Calculated properties

At the transition-state theory on HSE06-D3(BJ)//r²SCAN+rVV10 level, dimethylbis(methylcyclopentadienyl)hafnium adsorbed on a full inhibitor layer of aniline (bound by aniline + OH* → C6H6N* + H2O; 4.2 per nm²) on amorphous HfO2 with 6.7×10¹⁴ OH/cm² (supercell area 1.19 nm², p_gas = 10 Pa) (remark: not checked against measurements; crowded by its periodic images; one patch of a glass that a learned potential made; with estimated vibrations) shows a log10 of the equilibrium fractional coverage by the intact molecule, ignoring reactions (250 °C) of -7.8. According to transition-state theory on optB88-vdW//r²SCAN+rVV10, tetrakis(dimethylamido)hafnium adsorbed on a full inhibitor layer of HCOOH (bound by HCOOH → CHO2* + ½ H2; 6.7 per nm²) on clean copper (111) surface (supercell area 1.48 nm², p_gas = 10 Pa) (remark: not checked against measurements; with estimated vibrations) has a log10 of the equilibrium fractional coverage by the intact molecule, ignoring reactions (250 °C) of -8.2. According to transition-state theory on optB88-vdW//r²SCAN+rVV10, dimethylbis(methylcyclopentadienyl)hafnium adsorbed on amorphous TiO2 with 4.1×10¹⁴ OH/cm² (supercell area 1.46 nm², p_gas = 10 Pa) (remark: not checked against measurements; one patch of a glass that a learned potential made) has a log10 of the equilibrium fractional coverage by the intact molecule, ignoring reactions (250 °C) of -1.4. According to transition-state theory on r²SCAN+rVV10, MoO2Cl2 adsorbed on a full inhibitor layer of pivalic acid (bound by tBuCOOH → C5H9O* + O* + ½ H2; 2.6 per nm²), less one molecule per cell, on clean molybdenum (110) surface (supercell area 1.54 nm², p_gas = 10 Pa) (remark: not checked against measurements; with estimated vibrations) has a log10 of the equilibrium fractional coverage by the intact molecule, ignoring reactions (400 °C) of 0.0. At the transition-state theory on optB88-vdW//r²SCAN+rVV10 level, MoO2Cl2 adsorbed on a full inhibitor layer of benzoic acid (bound by PhCOOH + NH2* → C7H5O2* + NH3; 4.3 per nm²), less one molecule per cell, on amorphous Si3N4 with 4.3 NH2 and 4.3 NH per nm² (1.16 nm² cell, gas at 10 Pa) (remark: not checked against measurements; one patch of a glass that a learned potential made; the slab has a lower form; with estimated vibrations) shows a log10 of the equilibrium fractional coverage by the intact molecule, ignoring reactions (400 °C) of -7.7. At the transition-state theory on HSE06-D3(BJ)//r²SCAN+rVV10 level, MoCl5 adsorbed on amorphous MoO3 slab with a surface OH density of 4.1 per nm², modeling the native oxide on molybdenum (supercell area 1.46 nm², p_gas = 10 Pa) (remark: not checked against measurements; one patch of a glass that a learned potential made) shows a log10 of the equilibrium fractional coverage by the intact molecule, ignoring reactions (250 °C) of -5.1. At the transition-state theory on r²SCAN+rVV10 level, MoOF4 adsorbed on a full inhibitor layer of butanethiol (bound by BuSH → C4H9* + S* + ½ H2; 2.7 per nm²), less one molecule per cell, on bare W(110) (1.48 nm² cell, gas at 10 Pa) (remark: not checked against measurements; with estimated vibrations) shows a log10 of the equilibrium fractional coverage by the intact molecule, ignoring reactions (400 °C) of 0.0. According to transition-state theory on r²SCAN+rVV10, MoCl5 adsorbed on a full inhibitor layer of acetic acid (bound by AcOH → C2H3O2* + ½ H2; 5.6 per nm²) on clean (100) surface of TiN (supercell area 1.78 nm², p_gas = 10 Pa) (remark: not checked against measurements; each molecule is taken to wait as the bound ion; the adsorbed precursor is ionized, so this holds only at about one per cell; with estimated vibrations) has a log10 of the equilibrium fractional coverage by the intact molecule, ignoring reactions (400 °C) of 0.0. At the transition-state theory on HSE06-D3(BJ)//r²SCAN+rVV10 level, MoOCl4 adsorbed on a full inhibitor layer of acetic acid (bound by AcOH + OH* → C2H3O2* + H2O; 3.4 per nm²), less one molecule per cell, on amorphous SiO2 with 4.1×10¹⁴ OH/cm² (supercell area 1.45 nm², p_gas = 10 Pa) (remark: not checked against measurements; one patch of a glass that a learned potential made; the slab has a lower form; with estimated vibrations) shows a log10 of the equilibrium fractional coverage by the intact molecule, ignoring reactions (400 °C) of -6.1. According to transition-state theory on HSE06-D3(BJ)//r²SCAN+rVV10, Mo(CO)6 adsorbed on a full inhibitor layer of (dimethylamino)trimethylsilane (bound by SiMe3(NMe2) + H* → SiC3H9* + C2H7N; 2.7 per nm²) on amorphous Al2O3 with 7.2×10¹⁴ OH/cm² (supercell area 1.11 nm², p_gas = 10 Pa) (remark: not checked against measurements; one patch of a glass that a learned potential made; the slab has a lower form; with estimated vibrations) has a log10 of the equilibrium fractional coverage by the intact molecule, ignoring reactions (250 °C) of -6.5. According to transition-state theory on r²SCAN+rVV10, tetrakis(tert-butoxo)hafnium adsorbed on a full inhibitor layer of acetylacetone (enol) (bound by Hacac → C5H7O2* + ½ H2; 2.5 per nm²), less one molecule per cell, on clean ruthenium (0001) surface (supercell area 1.57 nm², p_gas = 10 Pa) (remark: not checked against measurements; with estimated vibrations) has a log10 of the equilibrium fractional coverage by the intact molecule, ignoring reactions (250 °C) of -5.5. At the transition-state theory on rev-vdW-DF2//r²SCAN+rVV10 level, butanethiol adsorbed on Cu2O(100) with 5.6×10¹⁴ cm⁻² bridging OH (copper native oxide model) (supercell area 1.43 nm², p_gas = 10 Pa) (remark: not checked against measurements) shows a log10 of the equilibrium fractional coverage by the intact molecule, ignoring reactions (250 °C) of -7.5.